Simulation summary

compound & symmetry & case & functional & remark & maximum zone-center phonon frequency (no LO-TO splitting) [cm^-1] \\
\hline
NaLiClBr & R3m & at 1.5 GPa & GGA-PBE & without LO-TO splitting & 304 \\
ordered Hf$_{0.5}$Zr$_{0.5}$N & P$\bar{6}$m2 & - & GGA-PBE & without LO-TO splitting & 631 \\